According to ωB97M-V/SMD//B3LYP-D4 with no outer waters, the aqueous species Cu(NO3)(H2O)5⁺ (octahedral, doublet, ligand bound by 1 O; ligand, in any protonation state: nitrate) has a WBI between Cu and the ligand's donor O of 0.19, a lowest Cu–OH2 Wiberg bond index of 0.07 and a max Wiberg BO for Cu–aqua bonds of 0.20.